Relaxed structures from a DFT study of Co(acac)2 adsorbed on Co/Si-terminated CoSi(100) precovered with 5.1 CH3 per nm²

They can include metastable forms and reference structures, such as a clean host or a free molecule. Learned potentials proposed many of the starting structures, and made any amorphous part.

A slab (C18Co65H38O4Si64), relaxed in rev-vdW-DF2 with the first 64 atoms held:
189
Lattice="12.4992 0 0 0 12.4992 0 0 0 27.5" pbc="T T F"
Co 0 2.219 6
Co 6.25 2.219 6
Co 3.125 5.344 6
Co 9.374 5.344 6
Co 0 8.469 6
Co 6.25 8.469 6
Co 3.125 11.594 6
Co 9.374 11.594 6
Si 0.983 0 6.055
Si 7.232 0 6.055
Si 4.107 3.125 6.055
Si 10.357 3.125 6.055
Si 0.983 6.25 6.055
Si 7.232 6.25 6.055
Si 4.107 9.374 6.055
Si 10.357 9.374 6.055
Si 4.687 0.58 6.874
Si 10.937 0.58 6.874
Co 2.468 1.562 6.929
Co 8.718 1.562 6.929
Si 1.562 3.704 6.874
Si 7.812 3.704 6.874
Co 5.593 4.687 6.929
Co 11.842 4.687 6.929
Si 4.687 6.829 6.874
Si 10.937 6.829 6.874
Co 2.468 7.812 6.929
Co 8.718 7.812 6.929
Si 1.562 9.954 6.874
Si 7.812 9.954 6.874
Co 5.593 10.937 6.929
Co 11.842 10.937 6.929
Co 4.687 2.468 8.21
Co 10.937 2.468 8.21
Co 1.562 5.593 8.21
Co 7.812 5.593 8.21
Co 4.687 8.718 8.21
Co 10.937 8.718 8.21
Co 1.562 11.842 8.21
Co 7.812 11.842 8.21
Si 0.58 1.562 8.264
Si 6.829 1.562 8.264
Si 3.704 4.687 8.264
Si 9.954 4.687 8.264
Si 0.58 7.812 8.264
Si 6.829 7.812 8.264
Si 3.704 10.937 8.264
Si 9.954 10.937 8.264
Co 5.344 0 9.138
Co 11.594 0 9.138
Si 3.125 0.983 9.084
Si 9.374 0.983 9.084
Co 2.219 3.125 9.138
Co 8.469 3.125 9.138
Si 0 4.107 9.084
Si 6.25 4.107 9.084
Co 5.344 6.25 9.138
Co 11.594 6.25 9.138
Si 3.125 7.232 9.084
Si 9.374 7.232 9.084
Co 2.219 9.374 9.138
Co 8.469 9.374 9.138
Si 0 10.357 9.084
Si 6.25 10.357 9.084
Co 0.019 2.221 10.414
Co 6.275 2.228 10.428
Co 3.148 5.346 10.404
Co 9.393 5.333 10.418
Co 0.018 8.477 10.403
Co 6.271 8.487 10.403
Co 3.135 11.611 10.411
Co 9.385 11.609 10.425
Si 7.232 0 10.517
Si 4.115 3.115 10.479
Si 10.36 3.106 10.5
Si 0.983 6.246 10.466
Si 7.238 6.242 10.473
Si 4.109 9.383 10.471
Si 10.352 9.379 10.477
Si 0.978 12.493 10.518
Si 4.69 0.567 11.32
Si 10.945 0.569 11.305
Co 2.474 1.551 11.342
Si 1.581 3.682 11.309
Co 5.622 4.645 11.334
Si 4.708 6.806 11.29
Si 10.954 6.788 11.305
Co 2.477 7.77 11.325
Co 8.723 7.768 11.33
Si 1.572 9.938 11.321
Si 7.819 9.946 11.326
Co 8.721 1.552 11.39
Si 7.834 3.67 11.357
Co 11.868 4.626 11.352
Co 5.606 10.911 11.353
Co 11.866 10.885 11.354
Co 1.596 5.601 12.529
Co 4.704 8.708 12.522
Co 10.955 8.701 12.52
Co 4.736 2.49 12.57
Co 10.998 2.469 12.6
Co 7.838 5.597 12.555
Co 7.816 11.848 12.63
Co 1.605 11.857 12.619
Si 3.706 4.694 12.752
Si 9.94 4.661 12.765
Si 0.556 7.819 12.765
Si 6.808 7.841 12.762
Si 3.719 10.884 12.771
Si 9.96 10.92 12.808
Si 0.634 1.568 12.93
Si 6.844 1.558 12.886
Co 11.617 12.449 13.342
Co 5.359 6.195 13.395
Co 11.597 6.171 13.406
Co 2.258 9.289 13.387
Co 8.507 9.306 13.388
Co 5.333 12.428 13.418
Co 2.303 3.06 13.493
Si 3.208 0.943 13.57
Si 9.485 0.868 13.569
Co 8.505 3.043 13.603
Si 0.172 4.05 13.577
Si 6.348 4.065 13.589
Si 3.245 7.161 13.553
Si 9.485 7.173 13.557
Si 0.14 10.288 13.662
Si 6.362 10.285 13.726
H 5.308 6.04 15.119
H 8.559 9.127 15.14
H 5.172 0.028 15.202
C 4.07 0.352 15.205
C 12.025 4.752 15.24
C 5.785 4.974 15.208
H 11.528 5.791 15.197
C 2.616 7.885 15.232
C 8.874 8.01 15.204
H 2.238 8.974 15.188
C 2.546 3.507 15.424
C 12.119 9.985 15.483
O 8.912 3.177 15.641
H 2.539 4.596 15.593
C 5.889 9.942 15.561
H 11.259 4.087 15.66
H 1.781 7.319 15.671
H 8.018 7.516 15.683
H 12.241 8.911 15.704
H 4.815 10.1 15.737
H 11.072 10.261 15.662
H 3.506 12.035 15.679
H 4.1 1.241 15.845
Co 8.935 1.254 15.804
H 3.519 3.114 15.754
H 5.037 4.426 15.794
H 6.678 5.158 15.814
H 6.128 8.898 15.82
H 0.368 4.881 15.933
H 3.467 7.936 15.928
H 9.738 8.047 15.886
H 1.762 3.052 16.042
H 9.24 5.655 16.046
O 10.76 1.444 16.173
H 0.262 10.566 16.163
H 6.471 10.625 16.202
H 0.895 0.953 16.309
O 7.048 1.283 16.278
O 8.801 12.031 16.489
C 8.44 3.792 16.697
C 11.398 0.708 17.016
C 9.063 5.121 16.988
C 0.328 1.107 17.244
C 6.724 2.096 17.207
H 8.591 9.665 17.425
C 9.604 11.559 17.377
H 0.388 2.178 17.486
C 7.449 3.27 17.517
H 10.048 4.968 17.461
H 4.647 2.397 17.723
H 8.442 5.731 17.657
C 10.858 12.1 17.681
H 5.229 0.717 17.906
H 0.796 0.522 18.046
C 5.502 1.771 18.028
C 9.096 10.35 18.117
H 7.127 3.864 18.372
H 11.48 11.583 18.41
H 9.904 9.823 18.639
H 8.349 10.672 18.861
H 5.697 1.987 19.089

A slab (C18Co65H38O4Si64, net moment 2.6 μB), relaxed in rev-vdW-DF2 with the first 64 atoms held:
189
Lattice="12.4992 0 0 0 12.4992 0 0 0 27.5" pbc="T T F"
Co 0 2.219 6
Co 6.25 2.219 6
Co 3.125 5.344 6
Co 9.374 5.344 6
Co 0 8.469 6
Co 6.25 8.469 6
Co 3.125 11.594 6
Co 9.374 11.594 6
Si 0.983 0 6.055
Si 7.232 0 6.055
Si 4.107 3.125 6.055
Si 10.357 3.125 6.055
Si 0.983 6.25 6.055
Si 7.232 6.25 6.055
Si 4.107 9.374 6.055
Si 10.357 9.374 6.055
Si 4.687 0.58 6.874
Si 10.937 0.58 6.874
Co 2.468 1.562 6.929
Co 8.718 1.562 6.929
Si 1.562 3.704 6.874
Si 7.812 3.704 6.874
Co 5.593 4.687 6.929
Co 11.842 4.687 6.929
Si 4.687 6.829 6.874
Si 10.937 6.829 6.874
Co 2.468 7.812 6.929
Co 8.718 7.812 6.929
Si 1.562 9.954 6.874
Si 7.812 9.954 6.874
Co 5.593 10.937 6.929
Co 11.842 10.937 6.929
Co 4.687 2.468 8.21
Co 10.937 2.468 8.21
Co 1.562 5.593 8.21
Co 7.812 5.593 8.21
Co 4.687 8.718 8.21
Co 10.937 8.718 8.21
Co 1.562 11.842 8.21
Co 7.812 11.842 8.21
Si 0.58 1.562 8.264
Si 6.829 1.562 8.264
Si 3.704 4.687 8.264
Si 9.954 4.687 8.264
Si 0.58 7.812 8.264
Si 6.829 7.812 8.264
Si 3.704 10.937 8.264
Si 9.954 10.937 8.264
Co 5.344 0 9.138
Co 11.594 0 9.138
Si 3.125 0.983 9.084
Si 9.374 0.983 9.084
Co 2.219 3.125 9.138
Co 8.469 3.125 9.138
Si 0 4.107 9.084
Si 6.25 4.107 9.084
Co 5.344 6.25 9.138
Co 11.594 6.25 9.138
Si 3.125 7.232 9.084
Si 9.374 7.232 9.084
Co 2.219 9.374 9.138
Co 8.469 9.374 9.138
Si 0 10.357 9.084
Si 6.25 10.357 9.084
Co 0.018 2.215 10.437
Co 6.257 2.222 10.409
Co 3.148 5.355 10.413
Co 9.389 5.35 10.414
Co 0.031 8.489 10.412
Co 6.258 8.472 10.417
Co 3.131 11.591 10.427
Co 9.405 11.601 10.418
Si 4.112 3.124 10.495
Si 10.364 3.13 10.465
Si 0.987 6.247 10.485
Si 7.23 6.245 10.478
Si 4.101 9.356 10.502
Si 10.364 9.387 10.478
Si 0.982 12.483 10.5
Si 7.237 12.484 10.471
Si 4.717 0.565 11.303
Si 10.956 0.565 11.328
Co 2.488 1.549 11.334
Co 8.714 1.562 11.287
Si 1.587 3.667 11.334
Si 7.804 3.686 11.318
Co 5.601 4.662 11.333
Co 11.853 4.651 11.335
Si 4.7 6.792 11.327
Si 10.955 6.807 11.295
Co 8.73 7.767 11.332
Si 1.571 9.94 11.321
Si 7.836 9.924 11.31
Co 5.619 10.889 11.348
Co 2.482 7.763 11.394
Co 11.855 10.926 11.401
Co 1.586 5.535 12.538
Co 10.962 8.711 12.525
Co 4.741 2.491 12.612
Co 10.961 2.513 12.572
Co 7.841 5.586 12.56
Co 4.706 8.681 12.591
Co 1.556 11.841 12.628
Co 7.847 11.848 12.562
Si 3.72 10.905 12.749
Si 0.568 1.544 12.757
Si 6.836 1.518 12.781
Si 9.943 4.697 12.784
Si 0.58 7.836 12.785
Si 6.828 7.792 12.775
Si 9.976 10.903 12.82
Si 3.716 4.658 12.853
Si 3.234 0.855 13.428
Si 9.417 0.94 13.383
Co 11.613 6.214 13.397
Co 2.332 9.307 13.433
Co 8.48 9.298 13.409
Co 5.33 12.421 13.431
Co 8.491 3.017 13.465
Co 5.425 6.137 13.492
Co 11.559 12.485 13.54
Co 2.225 2.963 13.568
Si 6.366 4.045 13.601
Si 0.064 4.077 13.588
Si 9.492 7.171 13.565
Si 6.368 10.277 13.585
Si 3.261 7.081 13.693
Si 0.124 10.245 13.702
Co 0.766 1.491 15.178
H 8.346 3.022 15.215
C 7.259 3.429 15.236
C 11.942 4.931 15.212
H 11.618 6.045 15.156
C 8.956 7.97 15.241
H 8.51 9.04 15.189
H 5.408 12.173 15.232
C 2.701 9.852 15.306
C 5.894 11.126 15.263
C 5.675 6.622 15.418
C 2.509 6.794 15.445
O 11.507 0.389 15.477
O 2.381 2.76 15.526
H 1.474 7.155 15.497
C 12.06 9.914 15.503
H 2.701 10.934 15.473
H 9.278 11.586 15.517
H 2.508 5.709 15.628
H 5.647 7.712 15.581
H 3.669 9.419 15.592
H 10.971 10.006 15.571
H 6.681 2.623 15.709
H 11.085 4.405 15.653
H 6.66 6.248 15.734
H 4.541 4.124 15.761
H 8.191 7.404 15.785
H 12.34 8.884 15.777
H 6.833 11.282 15.81
H 7.346 4.303 15.899
H 0.289 4.945 15.912
H 9.861 8.091 15.853
H 1.919 9.4 15.93
H 5.189 10.542 15.866
H 4.918 6.164 16.065
H 3.101 7.302 16.218
H 0.036 10.63 16.188
O 1.501 0.163 16.471
C 10.661 0.47 16.455
C 3.229 2.608 16.494
C 9.524 11.983 16.512
C 4.165 3.751 16.725
O 0.169 2.615 16.759
H 8.63 12.449 16.949
H 3.611 4.576 17.201
H 9.809 11.132 17.152
C 2.427 0.369 17.317
C 3.267 1.505 17.35
H 5.006 3.476 17.374
C 10.762 1.402 17.49
C 11.739 2.412 17.596
H 2.942 10.86 17.841
H 4.011 1.543 18.145
H 10.01 1.342 18.276
C 2.623 11.784 18.348
H 11.537 4.387 18.401
C 11.699 3.362 18.77
H 1.658 11.567 18.831
H 3.364 12.055 19.11
H 0.178 3.353 19.274
H 10.912 3.112 19.492

A slab (C18Co65H38O4Si64), relaxed in rev-vdW-DF2 with the first 64 atoms held:
189
Lattice="12.4992 0 0 0 12.4992 0 0 0 27.5" pbc="T T F"
Co 0 2.219 6
Co 6.25 2.219 6
Co 3.125 5.344 6
Co 9.374 5.344 6
Co 0 8.469 6
Co 6.25 8.469 6
Co 3.125 11.594 6
Co 9.374 11.594 6
Si 0.983 0 6.055
Si 7.232 0 6.055
Si 4.107 3.125 6.055
Si 10.357 3.125 6.055
Si 0.983 6.25 6.055
Si 7.232 6.25 6.055
Si 4.107 9.374 6.055
Si 10.357 9.374 6.055
Si 4.687 0.58 6.874
Si 10.937 0.58 6.874
Co 2.468 1.562 6.929
Co 8.718 1.562 6.929
Si 1.562 3.704 6.874
Si 7.812 3.704 6.874
Co 5.593 4.687 6.929
Co 11.842 4.687 6.929
Si 4.687 6.829 6.874
Si 10.937 6.829 6.874
Co 2.468 7.812 6.929
Co 8.718 7.812 6.929
Si 1.562 9.954 6.874
Si 7.812 9.954 6.874
Co 5.593 10.937 6.929
Co 11.842 10.937 6.929
Co 4.687 2.468 8.21
Co 10.937 2.468 8.21
Co 1.562 5.593 8.21
Co 7.812 5.593 8.21
Co 4.687 8.718 8.21
Co 10.937 8.718 8.21
Co 1.562 11.842 8.21
Co 7.812 11.842 8.21
Si 0.58 1.562 8.264
Si 6.829 1.562 8.264
Si 3.704 4.687 8.264
Si 9.954 4.687 8.264
Si 0.58 7.812 8.264
Si 6.829 7.812 8.264
Si 3.704 10.937 8.264
Si 9.954 10.937 8.264
Co 5.344 0 9.138
Co 11.594 0 9.138
Si 3.125 0.983 9.084
Si 9.374 0.983 9.084
Co 2.219 3.125 9.138
Co 8.469 3.125 9.138
Si 0 4.107 9.084
Si 6.25 4.107 9.084
Co 5.344 6.25 9.138
Co 11.594 6.25 9.138
Si 3.125 7.232 9.084
Si 9.374 7.232 9.084
Co 2.219 9.374 9.138
Co 8.469 9.374 9.138
Si 0 10.357 9.084
Si 6.25 10.357 9.084
Co 0.028 2.223 10.405
Co 6.254 2.225 10.417
Co 3.151 5.364 10.413
Co 9.389 5.358 10.411
Co 0.013 8.476 10.412
Co 6.264 8.469 10.436
Co 3.14 11.604 10.414
Co 9.398 11.593 10.411
Si 0.987 0.006 10.471
Si 4.101 3.115 10.508
Si 10.362 3.118 10.464
Si 0.987 6.25 10.473
Si 7.232 6.266 10.486
Si 4.108 9.35 10.512
Si 10.358 9.366 10.498
Si 7.232 12.482 10.479
Si 4.691 0.555 11.328
Si 10.957 0.554 11.3
Co 2.49 1.534 11.341
Co 8.736 1.515 11.333
Si 1.589 3.668 11.298
Si 7.831 3.693 11.285
Co 11.852 4.638 11.335
Co 5.581 4.679 11.333
Si 10.952 6.815 11.318
Si 1.558 9.939 11.309
Si 7.842 9.912 11.347
Co 11.843 10.921 11.328
Si 4.701 6.8 11.368
Co 2.487 7.774 11.38
Co 8.736 7.799 11.37
Co 5.618 10.868 11.355
Co 10.977 2.453 12.524
Co 1.576 5.548 12.517
Co 7.873 11.828 12.548
Co 1.578 11.86 12.537
Co 4.694 2.468 12.628
Co 7.842 5.616 12.562
Co 4.713 8.684 12.636
Co 10.986 8.739 12.607
Si 6.829 1.539 12.745
Si 9.941 4.674 12.743
Si 0.613 1.535 12.825
Si 0.58 7.777 12.765
Si 3.701 10.968 12.782
Si 3.699 4.681 12.854
Si 6.833 7.774 12.863
Si 9.982 10.916 12.856
Co 8.47 3.069 13.382
Si 6.354 4.009 13.404
Co 11.598 6.164 13.403
Co 2.229 9.338 13.401
Co 5.426 12.421 13.373
Si 9.498 0.915 13.549
Co 2.256 3.007 13.48
Si 0.123 3.994 13.548
Co 8.511 9.29 13.539
Co 11.636 12.424 13.474
Co 5.389 6.099 13.592
Si 9.483 7.144 13.569
Si 0.088 10.325 13.565
Si 6.36 10.276 13.572
Si 3.188 7.159 13.701
Si 3.254 0.892 13.775
H 8.538 2.836 15.129
C 8.836 1.718 15.182
C 11.861 4.638 15.192
H 11.449 5.708 15.195
H 1.345 6.395 15.183
H 2.093 9.546 15.16
C 0.977 9.825 15.213
C 5.889 11.155 15.224
H 5.638 12.277 15.154
C 11.909 0.407 15.387
C 2.346 6.785 15.41
C 2.344 3.293 15.455
H 10.995 4.04 15.511
H 0.457 0.209 15.639
C 3.079 0.367 15.623
H 7.954 1.217 15.604
H 11.7 1.465 15.61
H 2.135 4.334 15.711
Co 8.552 7.509 15.696
H 0.46 9.001 15.718
O 8.906 9.348 15.678
H 3.165 11.774 15.7
H 3.355 3.042 15.812
C 5.638 6.12 15.759
H 0.995 10.727 15.841
H 5.054 10.703 15.767
H 6.8 11.133 15.834
H 9.656 1.742 15.916
O 6.803 8.176 15.934
H 1.616 2.657 15.982
H 0.127 4.649 15.982
H 2.886 6.024 15.985
H 2.222 7.673 16.036
H 4.032 8.823 16.045
H 9.114 11.883 16.018
H 11.282 12.271 16.021
H 2.139 0.688 16.085
C 6.807 5.334 16.102
H 4.712 5.632 16.075
O 8.002 5.753 16.088
C 5.732 7.515 16.091
H 3.902 0.825 16.196
H 5.834 3.391 16.15
O 10.157 7.027 16.537
C 9.64 9.899 16.6
C 6.562 3.983 16.727
H 7.5 3.428 16.835
C 4.635 8.272 16.785
C 9.253 11.302 16.939
H 0.286 6.851 17.241
C 10.886 7.848 17.2
C 10.64 9.23 17.301
H 3.975 7.614 17.359
H 5.105 9.009 17.45
H 8.279 11.272 17.459
H 9.981 11.796 17.592
H 6.131 4.144 17.73
C 12.03 7.222 17.952
H 11.235 9.807 18.009
H 11.667 6.354 18.52
H 0.011 7.938 18.631

A slab (C18Co65H38O4Si64, net moment 2.5 μB), relaxed in rev-vdW-DF2 with the first 64 atoms held:
189
Lattice="12.4992 0 0 0 12.4992 0 0 0 27.5" pbc="T T F"
Co 0 2.219 6
Co 6.25 2.219 6
Co 3.125 5.344 6
Co 9.374 5.344 6
Co 0 8.469 6
Co 6.25 8.469 6
Co 3.125 11.594 6
Co 9.374 11.594 6
Si 0.983 0 6.055
Si 7.232 0 6.055
Si 4.107 3.125 6.055
Si 10.357 3.125 6.055
Si 0.983 6.25 6.055
Si 7.232 6.25 6.055
Si 4.107 9.374 6.055
Si 10.357 9.374 6.055
Si 4.687 0.58 6.874
Si 10.937 0.58 6.874
Co 2.468 1.562 6.929
Co 8.718 1.562 6.929
Si 1.562 3.704 6.874
Si 7.812 3.704 6.874
Co 5.593 4.687 6.929
Co 11.842 4.687 6.929
Si 4.687 6.829 6.874
Si 10.937 6.829 6.874
Co 2.468 7.812 6.929
Co 8.718 7.812 6.929
Si 1.562 9.954 6.874
Si 7.812 9.954 6.874
Co 5.593 10.937 6.929
Co 11.842 10.937 6.929
Co 4.687 2.468 8.21
Co 10.937 2.468 8.21
Co 1.562 5.593 8.21
Co 7.812 5.593 8.21
Co 4.687 8.718 8.21
Co 10.937 8.718 8.21
Co 1.562 11.842 8.21
Co 7.812 11.842 8.21
Si 0.58 1.562 8.264
Si 6.829 1.562 8.264
Si 3.704 4.687 8.264
Si 9.954 4.687 8.264
Si 0.58 7.812 8.264
Si 6.829 7.812 8.264
Si 3.704 10.937 8.264
Si 9.954 10.937 8.264
Co 5.344 0 9.138
Co 11.594 0 9.138
Si 3.125 0.983 9.084
Si 9.374 0.983 9.084
Co 2.219 3.125 9.138
Co 8.469 3.125 9.138
Si 0 4.107 9.084
Si 6.25 4.107 9.084
Co 5.344 6.25 9.138
Co 11.594 6.25 9.138
Si 3.125 7.232 9.084
Si 9.374 7.232 9.084
Co 2.219 9.374 9.138
Co 8.469 9.374 9.138
Si 0 10.357 9.084
Si 6.25 10.357 9.084
Co 0.018 2.216 10.435
Co 6.262 2.223 10.413
Co 3.147 5.353 10.411
Co 9.394 5.351 10.417
Co 0.03 8.489 10.415
Co 6.259 8.475 10.42
Co 3.129 11.589 10.428
Co 9.4 11.602 10.418
Si 4.112 3.116 10.487
Si 10.364 3.127 10.468
Si 0.987 6.246 10.485
Si 7.234 6.254 10.468
Si 4.1 9.353 10.505
Si 10.364 9.388 10.482
Si 0.978 12.481 10.504
Si 7.235 12.493 10.48
Si 4.724 0.56 11.304
Si 10.945 0.567 11.328
Co 2.484 1.543 11.332
Co 8.709 1.574 11.294
Si 1.59 3.665 11.332
Si 7.826 3.692 11.304
Co 11.857 4.648 11.337
Co 5.6 4.668 11.308
Si 4.699 6.789 11.331
Si 10.961 6.806 11.301
Co 8.733 7.77 11.335
Si 1.568 9.937 11.324
Si 7.837 9.926 11.314
Co 2.483 7.76 11.388
Co 5.618 10.884 11.355
Co 11.849 10.929 11.407
Co 1.589 5.536 12.538
Co 10.965 8.71 12.533
Co 4.737 2.477 12.604
Co 10.958 2.511 12.572
Co 7.851 5.602 12.553
Co 4.706 8.668 12.597
Co 1.548 11.837 12.635
Co 7.843 11.853 12.568
Si 0.569 1.558 12.761
Si 3.719 4.666 12.834
Si 9.943 4.681 12.774
Si 0.583 7.826 12.796
Si 6.825 7.798 12.776
Si 3.713 10.892 12.75
Si 9.973 10.909 12.834
Si 6.856 1.525 12.877
Si 3.221 0.839 13.428
Si 9.403 0.958 13.396
Si 6.359 4.032 13.426
Co 11.611 6.198 13.405
Co 2.329 9.289 13.433
Co 8.482 9.298 13.414
Co 5.324 12.417 13.428
Co 8.472 3.03 13.549
Co 5.442 6.113 13.512
Co 11.547 12.492 13.539
Co 2.25 2.969 13.558
Si 0.083 4.063 13.594
Si 9.502 7.172 13.566
Si 6.371 10.28 13.595
Si 3.257 7.074 13.714
Si 0.119 10.242 13.711
Co 0.917 1.456 15.165
C 11.959 4.894 15.223
H 11.615 6.003 15.168
C 8.945 7.95 15.241
H 8.496 9.019 15.194
H 5.417 12.179 15.233
C 2.707 9.793 15.314
C 5.894 11.129 15.27
C 5.701 6.563 15.441
O 11.591 0.428 15.45
O 2.525 2.738 15.513
C 8.393 3.303 15.531
C 2.536 6.735 15.469
H 1.486 7.05 15.524
C 12.082 9.914 15.522
H 2.684 10.873 15.491
H 4.806 3.948 15.635
H 5.737 7.653 15.608
H 3.685 9.378 15.592
H 10.995 10.01 15.626
H 11.114 4.361 15.677
H 2.589 5.651 15.653
H 9.538 11.395 15.654
H 8.241 4.367 15.774
H 6.653 6.115 15.762
H 8.177 7.374 15.77
H 12.363 8.883 15.788
H 6.832 11.283 15.821
H 9.365 2.978 15.935
H 0.312 4.921 15.915
H 9.842 8.069 15.865
H 1.938 9.317 15.936
H 5.184 10.551 15.873
H 7.599 2.713 16.017
H 4.906 6.145 16.066
H 3.106 7.27 16.241
H 0.08 10.624 16.199
H 8.688 0.335 16.259
C 3.423 2.519 16.423
C 9.534 12.15 16.449
O 1.598 0.124 16.464
C 10.808 0.45 16.483
C 4.447 3.591 16.612
O 0.328 2.572 16.762
H 3.979 4.452 17.117
H 5.298 3.252 17.216
C 2.554 0.31 17.282
C 3.446 1.405 17.267
H 9.356 11.666 17.42
C 11.054 1.236 17.61
C 12.007 2.271 17.682
H 2.975 10.788 17.842
H 4.232 1.402 18.022
C 2.724 11.741 18.334
H 10.366 1.121 18.447
H 11.802 4.185 18.62
C 12.053 3.152 18.909
H 1.765 11.591 18.852
H 3.503 11.989 19.065
H 0.581 3.167 19.302
H 11.362 2.821 19.694

A slab (C18Co65H38O4Si64, net moment 0.9 μB), relaxed in rev-vdW-DF2 with the first 64 atoms held:
189
Lattice="12.4992 0 0 0 12.4992 0 0 0 27.5" pbc="T T F"
Co 0 2.219 6
Co 6.25 2.219 6
Co 3.125 5.344 6
Co 9.374 5.344 6
Co 0 8.469 6
Co 6.25 8.469 6
Co 3.125 11.594 6
Co 9.374 11.594 6
Si 0.983 0 6.055
Si 7.232 0 6.055
Si 4.107 3.125 6.055
Si 10.357 3.125 6.055
Si 0.983 6.25 6.055
Si 7.232 6.25 6.055
Si 4.107 9.374 6.055
Si 10.357 9.374 6.055
Si 4.687 0.58 6.874
Si 10.937 0.58 6.874
Co 2.468 1.562 6.929
Co 8.718 1.562 6.929
Si 1.562 3.704 6.874
Si 7.812 3.704 6.874
Co 5.593 4.687 6.929
Co 11.842 4.687 6.929
Si 4.687 6.829 6.874
Si 10.937 6.829 6.874
Co 2.468 7.812 6.929
Co 8.718 7.812 6.929
Si 1.562 9.954 6.874
Si 7.812 9.954 6.874
Co 5.593 10.937 6.929
Co 11.842 10.937 6.929
Co 4.687 2.468 8.21
Co 10.937 2.468 8.21
Co 1.562 5.593 8.21
Co 7.812 5.593 8.21
Co 4.687 8.718 8.21
Co 10.937 8.718 8.21
Co 1.562 11.842 8.21
Co 7.812 11.842 8.21
Si 0.58 1.562 8.264
Si 6.829 1.562 8.264
Si 3.704 4.687 8.264
Si 9.954 4.687 8.264
Si 0.58 7.812 8.264
Si 6.829 7.812 8.264
Si 3.704 10.937 8.264
Si 9.954 10.937 8.264
Co 5.344 0 9.138
Co 11.594 0 9.138
Si 3.125 0.983 9.084
Si 9.374 0.983 9.084
Co 2.219 3.125 9.138
Co 8.469 3.125 9.138
Si 0 4.107 9.084
Si 6.25 4.107 9.084
Co 5.344 6.25 9.138
Co 11.594 6.25 9.138
Si 3.125 7.232 9.084
Si 9.374 7.232 9.084
Co 2.219 9.374 9.138
Co 8.469 9.374 9.138
Si 0 10.357 9.084
Si 6.25 10.357 9.084
Co 0.02 2.228 10.413
Co 6.267 2.227 10.415
Co 3.144 5.352 10.415
Co 9.394 5.352 10.413
Co 0.019 8.477 10.414
Co 6.267 8.478 10.414
Co 3.145 11.603 10.414
Co 9.394 11.602 10.413
Si 4.108 3.121 10.487
Si 10.358 3.122 10.483
Si 0.985 6.245 10.486
Si 7.232 6.245 10.484
Si 4.108 9.371 10.486
Si 10.358 9.371 10.484
Si 0.985 12.495 10.485
Si 7.232 12.494 10.485
Si 4.707 0.556 11.322
Si 10.959 0.556 11.316
Co 8.734 1.522 11.348
Si 1.583 3.681 11.32
Si 7.83 3.679 11.319
Co 5.609 4.647 11.349
Co 11.861 4.647 11.347
Si 4.706 6.806 11.319
Si 10.959 6.806 11.316
Co 2.485 7.771 11.35
Co 8.735 7.771 11.347
Si 1.582 9.93 11.321
Si 7.83 9.929 11.32
Co 11.861 10.896 11.348
Co 2.486 1.522 11.351
Co 5.609 10.897 11.352
Co 4.716 2.485 12.568
Co 10.966 2.484 12.558
Co 1.593 5.608 12.564
Co 7.841 5.604 12.558
Co 4.716 8.733 12.562
Co 10.967 8.734 12.559
Co 1.593 11.856 12.561
Co 7.841 11.853 12.56
Si 0.564 1.561 12.787
Si 6.813 1.56 12.791
Si 3.69 4.686 12.795
Si 9.939 4.682 12.787
Si 0.565 7.811 12.793
Si 6.814 7.814 12.789
Si 3.69 10.935 12.792
Si 9.941 10.932 12.789
Co 2.231 3.059 13.425
Co 8.481 3.059 13.426
Co 5.361 6.187 13.422
Co 11.61 6.182 13.417
Co 2.233 9.308 13.424
Co 8.484 9.307 13.425
Co 5.358 12.435 13.43
Co 11.612 12.433 13.418
Si 3.252 0.929 13.588
Si 9.506 0.919 13.563
Si 0.127 4.054 13.586
Si 6.376 4.057 13.588
Si 3.254 7.18 13.586
Si 9.504 7.17 13.563
Si 0.128 10.305 13.591
Si 6.38 10.307 13.598
C 8.87 1.641 15.226
H 2.179 2.724 15.22
H 8.444 2.718 15.209
H 5.345 5.901 15.207
H 11.564 5.859 15.215
C 8.87 7.899 15.228
H 2.197 8.984 15.221
H 8.452 8.979 15.21
H 5.319 12.123 15.214
H 11.561 12.124 15.21
C 2.588 1.643 15.259
C 5.741 4.813 15.256
C 11.975 4.779 15.26
C 2.615 7.907 15.263
C 5.72 11.036 15.258
C 11.973 11.042 15.254
H 8.068 1.036 15.672
H 1.762 1.054 15.684
H 4.915 4.247 15.709
H 11.152 4.193 15.695
H 1.8 7.316 15.708
H 8.06 7.305 15.677
H 4.883 10.463 15.684
H 11.145 10.473 15.701
H 9.729 1.709 15.909
H 6.598 4.88 15.944
H 9.725 7.973 15.915
H 3.428 1.707 15.966
H 0.324 4.849 15.959
H 3.469 7.984 15.954
H 0.316 11.123 15.958
H 6.546 11.109 15.982
H 5.621 2.074 16.854
H 6.251 8.354 17.197
H 12.222 9.034 17.748
C 5.833 2.197 17.931
H 11.47 2.794 18.024
O 7.268 0.347 18.151
C 7.195 1.632 18.221
H 5.764 3.263 18.18
C 6.712 8.214 18.189
O 7.608 10.391 18.214
H 6.998 7.161 18.306
C 7.891 9.139 18.328
Co 8.767 11.807 18.366
H 5.066 1.633 18.481
C 8.284 2.468 18.487
H 8.119 3.544 18.535
C 9.182 8.644 18.541
O 10.268 10.761 18.536
O 9.908 0.733 18.586
C 9.588 1.98 18.638
H 9.323 7.567 18.616
C 10.309 9.474 18.6
C 11.691 8.888 18.704
C 10.746 2.917 18.846
H 10.426 3.966 18.887
H 11.666 7.815 18.93
H 5.949 8.471 18.939
H 12.266 9.418 19.476
H 11.271 2.659 19.777
